Simulation summary

Crystal; Space group; Functional; Remark; Alloy formation enthalpy from the Fmm2 parent compounds BN and BP [meV/atom]
B4PN3; Imm2, No. 44; rev-vdW-DF2; doubtful: the cell and its end members may not have kept one structure; 290.9